First-principles data

1. Sr2Zn4Ga3Ge (P-4m2): r²SCAN C<sub>abs</sub>/V of a small sphere in water (400–700 nm) 17 μm²/μm³, C<sub>abs</sub>/V of a small sphere in water (700–1350 nm) 6.6 μm²/μm³
2. rhombohedral RbLiB<sub>2</sub>Br<sub>8</sub> (R-3): r2SCAN+rVV10 magnitude of e²qQ/h at the Li site 0.0075 MHz, position of the highest-frequency peak in the lithium NQR spectrum 0.0038 MHz, boron electric field gradient (V<sub>zz</sub>) -0.141 ×10²¹ V/m², asymmetry parameter η of the B EFG tensor 0.00, magnitude of e²qQ/h at the B site 0.138 MHz, position of the highest-frequency peak in the boron NQR spectrum 0.069 MHz
3. trigonal lithium strontium orthosilicate (P3<sub>1</sub>21): r²SCAN r2SCAN band gap without spin-orbit coupling 5.38 eV
4. orthorhombic La<sub>5</sub>RuSi<sub>2</sub> (Pbam): r²SCAN (ρλ)_max (worst transport axis) 32.0 ×10⁻¹⁶ Ω m²
5. tetragonal NbVCo<sub>2</sub> (P4/mmm): r²SCAN atomic volume 13.3 Å^3/atom
6. alpha-lanthanum disulfide (P2<sub>1</sub>/c): GW (G0W0 from r2SCAN) calculated smallest direct band-gap energy E<sub>g</sub>,dir 2.16 eV, Z<sub>VBM</sub> 0.76, QP renormalization factor Z<sub>CBM</sub> 0.80, calculated fundamental gap including spin–orbit effects 1.57 eV, calculated SOC-corrected minimum direct gap 2.16 eV
7. orthorhombic Cu<sub>2</sub>ZnSiSe<sub>2</sub>S<sub>2</sub> (Fmm2): r²SCAN energy separation between the two highest valence bands 0.01 eV
8. monoclinic Pd<sub>2</sub>V<sub>2</sub>O<sub>7</sub> (C2/c): r²SCAN shortest V–O bond length 1.66 angstrom, shortest Pd–O bond length 1.94 angstrom
9. trigonal BaAgAu<sub>2</sub>Zn<sub>2</sub> (P-3m1): r²SCAN unscreened Drude plasma frequency ħω_p 4.76 eV, lowest of the three principal unscreened plasma energies 2.46 eV, lowest plasmon energy 7.37 eV, Q<sub>LSP</sub> (−ε′/ε″) at 633 nm 0.40, fraction of incident sunlight absorbed by an opaque specimen 34 %, luminous transmittance of a 10 nm thick film 28 %
10. tetragonal Na<sub>2</sub>CdSiO<sub>4</sub> (I-4): r2SCAN shifted to the HSE06 gap RI (long-wavelength limit) 1.64, electronic dielectric constant 2.68, index of refraction at 589 nm 1.66, Δn (long-wavelength limit) 0.019, optical birefringence at 589 nm 0.021, Abbe number 38
11. orthorhombic Nb<sub>3</sub>Co<sub>4</sub>B<sub>7</sub> (Cmcm): r²SCAN R(450 nm) 49 %, R(550 nm) 52 %, R(633 nm) 56 %, R(650 nm) 56 %
12. tetragonal MnPd<sub>3</sub>Al<sub>4</sub> (P4/mmm): r²SCAN shortest Pd–Al bond length 2.63 angstrom, shortest Mn–Al bond length 2.66 angstrom
13. V5RhGe2 (P-4m2): r²SCAN shear modulus G 109 GPa, Young's modulus E 280 GPa, Poisson's ratio σ 0.28, theoretical density 7.88 g/cm^3, B 210 GPa, universal anisotropic index 0.12
14. orthorhombic TaIrPd (Cmcm): r²SCAN unscreened Drude plasma frequency ħω_p 3.73 eV, lowest of the three principal unscreened plasma energies 2.64 eV, lowest plasmon energy 21.92 eV, fraction of incident sunlight absorbed by an opaque specimen 44 %, luminous transmittance of a 10 nm thick film 17 %, width of the hyperbolic region 0.00 eV
15. Hf2Fe5GeB2 (P4/mbm): r²SCAN formation energy from the elements -0.29 eV/atom
16. cubic Co<sub>5</sub>GaS<sub>8</sub> (F-43m): HSE06 calculated E<sub>gap</sub> 0.74 eV
17. tetragonal NdOI (P4/nmm): HSE06 (remark: 4f levels left out) calculated E<sub>gap</sub> 4.66 eV
18. Mg5Ag2Ga12 (C2/m): r²SCAN Ag 4d PDOS at E<sub>F</sub> (states/eV/Ag atom) 0.079, Ga 4s PDOS at E<sub>F</sub> (states/eV/Ga atom) 0.10, Ga 4p PDOS at E<sub>F</sub> (states/eV/Ga atom) 0.30
19. trigonal Fr<sub>2</sub>Ga<sub>2</sub>Sb<sub>2</sub>O<sub>7</sub> (P-3m1): r²SCAN formation energy from the elements -1.81 eV/atom
20. monoclinic Mo<sub>6</sub>Fe<sub>11</sub>C<sub>5</sub> (C2/m): r²SCAN second-order elastic constant C<sub>44</sub> 67.3 GPa, second-order elastic constant C<sub>55</sub> 110 GPa, second-order elastic constant C<sub>66</sub> 97.5 GPa, second-order elastic constant C<sub>15</sub> -2.5 GPa, second-order elastic constant C<sub>25</sub> -1.3 GPa, second-order elastic constant C<sub>35</sub> 4.4 GPa
21. Rb2SF6 (Fm-3m): r2SCAN shifted to the HSE06 gap RI (long-wavelength limit) 1.61, electronic dielectric constant 2.60, index of refraction at 589 nm 1.64, Abbe number 27, direct-transition absorption onset at α = 1 × 10⁴ cm⁻¹ 5.20 eV, calculated blueshift of the absorption onset from the bandgap 0.11 eV
22. monoclinic Pb<sub>3</sub>SnCl<sub>8</sub> (C2): r2SCAN+rVV10 energy above hull (E<sub>hull</sub>) 51 meV per atom, cohesive energy E<sub>c</sub> 3.29 eV/atom, theoretical density 5.06 g/cm^3, DFT+SOC formation energy -1.270 eV/atom
23. orthorhombic lithium orthoniobate (Pmn2<sub>1</sub>): r²SCAN band gap pressure coefficient -47.2 meV/GPa, calculated dE_g/d ln V 2.83 eV, calculated hydrostatic deformation potential of the lowest direct gap (dE/d ln V) 0.84 eV, B 60.0 GPa
24. monoclinic Sr<sub>3</sub>Ag<sub>4</sub>Zn<sub>2</sub> (C2/m): r²SCAN CIE 1976 lightness 85, a* -2, b* -3, C* (CIELAB color) 3